crystal  symmetry  case  method  remark  result  observed
thallium indium disulfide-III  -  temperature: 600, bands: hse06, carriers: electrons, doping: 19  AMSET without the carriers' screening of phonons (r2SCAN's bands fitted to HSE06's, with spin-orbit coupling)  -  AMSET-calculated electron mobility μ_e at 600 K 25 cm2/V·s; electron mobility μ_e at 600 K along the second-highest-mobility axis (AMSET) 27 cm2/V·s; Fröhlich scattering fraction for electrons in the impurity-free crystal at 600 K 99 %; electron POP scattering rate at 600 K (undoped crystal) 197.9 per ps; μ_e (n = 10¹⁹ cm⁻³, 600 K, AMSET) 24 cm2/V·s; AMSET n-type conductivity at 600 K for n = 10¹⁹ cm⁻³ 39 S/cm  -
MgIn2P12N22  Pm, no. 6  -  hybrid DFT (HSE06)  -  magnetic moment per atom 0.00 μB/atom  -
Na6Cu3Ti2SnO12  C2/m, no. 12  -  r2SCAN+U  without LO-TO splitting  ω_max(Γ) 625 1/cm  -
Ba3SnTe4Br2  Cmc21, no. 36  -  DFT (r2SCAN)  -  theoretical VBM–CBM gap 1.41 eV  -
GdBO3  R-3c  -  DFT (r2SCAN)  -  formation enthalpy -3.27 eV atom⁻¹  -
In2Se5  C2  -  r2SCAN+rVV10  -  formation enthalpy -0.44 eV atom⁻¹  -
KTaO3  Pm-3m  -  G0W0 with spin-orbit coupling  -  theoretical VBM–CBM gap 3.74 eV  band gap 3.5 eV (n-type)
Ti5Sn2H8  I4/mmm, no. 139  -  DFT (r2SCAN)  -  formation enthalpy -0.42 eV atom⁻¹  -
AgZn2AlSe4  P-42m, no. 111  -  DFT (r2SCAN)  -  theoretical E_g^dir 1.22 eV  -
LiGa6Si  Cmce, no. 64  -  r2SCAN+rVV10  -  formation enthalpy -0.10 eV atom⁻¹  -
VMoO5F  P-1, no. 2  -  r2SCAN+U with the gap of HSE06, with independent particles  -  imaginary refractive index k of the film at 248 nm 1.47; film RI at 248 nm 2.72  -
HfTaCN  P4/mmm  -  Meep, on r2SCAN  -  wire grid polariser extinction ratio (ER) at 193 nm 28.8 dB; transmittance of the wire-grid polarizer at 193 nm 27 %  -
Mg2CdV2O8  P21/c, no. 14  -  DFT (r2SCAN)  -  maximum directional lattice thermal conductivity at 300 K from the Boltzmann transport equation with r2SCAN 3.11 W/mK  -
AgUS3  Pnma, no. 62  -  DFT (r2SCAN)  -  shear modulus 21 GPa; Young's modulus 56 GPa  -
CaMgZn4Al4Ge4  P-3m1, no. 164  -  DFT (r2SCAN)  -  atomic volume 19.7 Å^3/atom  -
rhodium vanadate  Cc, no. 9  -  r2SCAN+U  -  atomic volume 10.3 Å^3/atom  -
TiVOs6B16  R3m  -  DFT (r2SCAN)  -  ρ_ph(300 K) along the best-conducting direction (r2SCAN) 38.39 micro-ohm cm  -
ScTi(BO3)2  P21/c  elements: Sc and Ti  hybrid DFT (HSE06)  -  ΔE for the lowest-energy Sc↔Ti site swap 0.06 eV  -
MgTi(BO3)2  R-3, no. 148  temperature: 300  r2SCAN+U  -  κ_ph ∥ c (300 K, BTE, r2SCAN with Hubbard U) 10.21 W/mK  -
Sc3B5C (10-10) surface  P-62m, no. 189  -  DFT (r2SCAN)  -  specific surface energy 2.82 J/m²  -
pseudowollastonite-type strontium germanate (11-1) surface  -  -  DFT (r2SCAN)  -  specific surface energy 0.76 J/m²  -
LiAg2VS4  Pmn21, no. 31  -  DFT (r2SCAN)  -  atomic volume 21.6 Å^3/atom  -
DyZnGa  P63mc  -  DFT (PBEsol)  -  intrinsic resistivity at 300 K 18.6 micro-ohm cm  -
Mg3SnBr3  Pm-3m, no. 221  -  DFT (PBEsol)  the magnetic order is undecided  largest atomic magnetic moment 0.05 Bohr magnetons; saturation magnetization 0.01 T; absolute spin polarisation at the Fermi level 12 %  -
Zr2B2C  P63/mmc, no. 194  -  phonons alone in r2SCAN, at 300 K  -  mean free path of conduction electrons at 300 K with the r2SCAN meta-GGA 30.7 nm  -
MgVO2  P4/mmm, no. 123  temperature: 300  Boltzmann equation in r2SCAN+U  without scattering by spins  isotropically averaged lattice contribution to the thermal conductivity at 300 K (DFT+U, r2SCAN functional) 41.0 W/mK; r2SCAN+U BTE phonon thermal conductivity κ_ph in the direction of poorest heat conduction at 300 K 35.75 W/mK; ratio of maximum to minimum directional lattice thermal conductivity at 300 K from the Boltzmann transport equation with r2SCAN+U 1.22  -
LaMgPt  P-62m, no. 189  -  DFT (r2SCAN)  -  shear modulus 24 GPa; Young's modulus 66 GPa  -
SrCa3Al3Si5  P-6m2, no. 187  -  DFT (r2SCAN)  -  formation enthalpy -0.42 eV atom⁻¹  -
Cs4Fe3AuAl3H18  P2/m, no. 10  -  r2SCAN+rVV10  -  magnetic moment per atom 0.00 μB/atom  -
BaSrZr2SeS5  Pmc21, no. 26  -  r2SCANh, of the electrons alone, at long wavelengths  -  double refraction 0.117; refractive index (RI) 2.765  -
KSr3Ta4O12  P4/mmm  -  DFT (r2SCAN)  -  shear modulus 104 GPa; Young's modulus 266 GPa  -
Sn16O31  Fmm2, no. 42  gap: G0W0, wavelength: 589, thickness: 500  r2SCAN with independent particles and G0W0's gap, where absorption reaches 1 per μm  by direct transitions alone, 0.23 eV above the indirect gap  absorption onset (α = 1 μm⁻¹) 2.68 eV  -